Within HSE06 on r²SCAN geometries, heavily zinc-doped AlSb (F-43m, 1.1×10²¹ dopant atoms/cm³ on 6.25% of the aluminum sites) (periodic array of neutral dopants, at the undoped r2SCAN+rVV10 lattice, no spin-orbit coupling) (remark: this method missed its lab check) is found to have an optical hole mass with E_F shifted rigidly in the undoped host bands to give the same hole count of 0.437 m_e and an unscreened plasma energy of the undoped host in the rigid-band approximation at the same hole concentration of 1.84 eV.
Within r2SCAN meta-GGA, Ge-doped InAlP₂ (P4̅m2), 6.25% Ge_P, 1.4×10²¹ cm⁻³ (ordered alloy, periodic array of neutral dopants, at the undoped r2SCAN lattice, no spin-orbit coupling) (remark: the same calculation in HSE06 missed its lab check) is found to have an optical hole mass with E_F shifted rigidly in the undoped host bands to give the same hole count of 0.694 m_e and an unscreened plasma energy of the undoped host in the rigid-band approximation at the same hole concentration of 1.64 eV.
Within TASK on r²SCAN geometries, Sb-doped cubic SrTiO₃ (Pm-3m) with 6.25% of the Ti sites substituted (1.0×10²¹ cm⁻³) (periodic array of neutral dopants, at the undoped r2SCAN lattice, no spin-orbit coupling) (remark: the same calculation in HSE06 missed its lab check; forms that distort the whole host were lower) is found to have an electron optical mass (pristine host, rigid-band model, same carrier concentration) of 0.761 m_e and a ħω_p (unscreened, undoped host in the RBA, equal electron density) of 1.38 eV.
1.4×10²¹ cm⁻³ Te-doped GaAlAs₂ (P-4m2 host, As-site dopant fraction 6.25%) (ordered alloy, periodic array of neutral dopants, at the undoped r2SCAN lattice, no spin-orbit coupling) was studied in TASK on r²SCAN geometries (remark: the same calculation in HSE06 missed its lab check), where its electron optical mass (pristine host, rigid-band model, same carrier concentration) equals 0.382 m_e and its ħω_p (unscreened, undoped host in the RBA, equal electron density) equals 2.22 eV.
Within LAK on r²SCAN geometries, cubic BN (F-43m) with Si on 1.56% of the B sites (1.3×10²¹ cm⁻³) (periodic array of neutral dopants, at the undoped r2SCAN lattice, no spin-orbit coupling) (remark: the same calculation in HSE06 missed its lab check) is found to have an electron optical mass (pristine host, rigid-band model, same carrier concentration) of 0.426 m_e and a ħω_p (unscreened, undoped host in the RBA, equal electron density) of 2.07 eV.
heavily carbon-doped BAs (F-43m, 2.3×10²¹ dopant atoms/cm³ on 6.25% of the arsenic sites) (periodic array of neutral dopants, at the undoped r2SCAN lattice, no spin-orbit coupling) was studied in HSE06 on r²SCAN geometries (remark: this method missed its lab check), where its optical hole mass with E_F shifted rigidly in the undoped host bands to give the same hole count equals 0.380 m_e and its unscreened plasma energy of the undoped host in the rigid-band approximation at the same hole concentration equals 2.88 eV.
Si₃Ge in the P-4m2 structure with 1.04% substitution of Si by Tl (3.8×10²⁰ cm⁻³) (ordered alloy, periodic array of neutral dopants, site beside 2 Si and 2 Ge, at the undoped r2SCAN lattice, site symmetry mm2, no spin-orbit coupling) was studied in r2SCAN meta-GGA (remark: the same calculation in HSE06 missed its lab check; another form is close in energy, and other methods may prefer it), where its optical hole mass with E_F shifted rigidly in the undoped host bands to give the same hole count equals 0.324 m_e and its unscreened plasma energy of the undoped host in the rigid-band approximation at the same hole concentration equals 1.27 eV.
heavily selenium-doped AlAs (F-43m, 1.4×10²¹ dopant atoms/cm³ on 6.25% of the arsenic sites) (periodic array of neutral dopants, at the undoped r2SCAN lattice, no spin-orbit coupling) was studied in TASK on r²SCAN geometries (remark: the same calculation in HSE06 missed its lab check), where its electron optical mass (pristine host, rigid-band model, same carrier concentration) equals 0.421 m_e and its ħω_p (unscreened, undoped host in the RBA, equal electron density) equals 2.11 eV.
Within TASK on r²SCAN+rVV10 geometries, Sb-substituted 2H-WSe₂ (P63/mmc, 2.08% of Se replaced, N_Sb = 6.7×10²⁰ cm⁻³) (bulk layered crystal, periodic array of neutral dopants, at the undoped r2SCAN+rVV10 lattice, no spin-orbit coupling) (remark: the same calculation in HSE06 missed its lab check) is found to have an optical hole mass with E_F shifted rigidly in the undoped host bands to give the same hole count of 0.816 m_e and an unscreened plasma energy of the undoped host in the rigid-band approximation at the same hole concentration of 1.07 eV.